1. Sr2NbPbO6 in P4/mmm: DFT-PBEsol density 6.486 g/cm³, mean NN distance 2.206 angstrom, length of lattice vector a 4.166 angstrom, c-axis lattice parameter 8.428 angstrom, ⟨dNN⟩ (Pb site, 6-fold coordination) 2.155 angstrom